First-principles data

When cubic pyrochlore Sc2Ge2O7 is calculated with r2SCAN, the electron DOS mass mde is 7.1 mₑ, the electron effective density of states (Nc) at room temperature is 4.7e+20 per cm³, the energy separation between the two lowest conduction bands is 0.00 eV, the hole effective mass is 2.3 mₑ, the effective hole mass for density of states calculations is 11 mₑ and the valence band effective density of states Nv at room temperature is 8.7e+20 per cm³.
When PdTeO4 in Pbcn is calculated with r2SCAN, the electron DOS mass mde is 0.93 mₑ, the electron effective density of states (Nc) at room temperature is 2.2e+19 per cm³, the energy of the next same-spin conduction band above the lowest conduction band is 0.58 eV, the hole effective mass is 2.7 mₑ, the effective hole mass for density of states calculations is 8.1 mₑ and the valence band effective density of states Nv at room temperature is 5.8e+20 per cm³.
When H2 Na1 Np1 O4 in #19 is calculated with r2SCAN, the electron DOS mass mde is 14 mₑ, the electron effective density of states (Nc) at room temperature is 1.3e+21 per cm³, the energy of the next same-spin conduction band above the lowest conduction band is 0.00 eV, the spin splitting between the conduction band edges is 0.28 eV, the hole effective mass is 27 mₑ and the effective hole mass for density of states calculations is 16 mₑ.
When Mo1 Se6 Te2 W3 in #156 is calculated with r²SCAN+rVV10, the electron DOS mass mde is 1.3 mₑ, the electron effective density of states (Nc) at room temperature is 3.9e+19 per cm³, the energy separation between the two lowest conduction bands is 0.26 eV, the hole effective mass is 0.91 mₑ, the effective hole mass for density of states calculations is 1.9 mₑ and the valence band effective density of states Nv at room temperature is 6.5e+19 per cm³.